Within LAK on r2SCAN geometries, an O atom (bonded to 2 In and 1 Ga; 2.72 Å from the defect) at an O vacancy holding two H (charge 0; as two H on metals; the missing O was bonded to 4 In; nearest metals In at 2.1 Å, In at 2.3 Å, In at 2.3 Å, In at 2.5 Å and Zn at 3.5 Å) in a-InGaZnO4 at a low density of 5.53 g/cm³ (remark: such values missed their lab check; a learned potential made the glass; the structure isn't a minimum in HSE06) is found to have a quadrupole coupling C_Q of ¹⁷O of 4.93 MHz.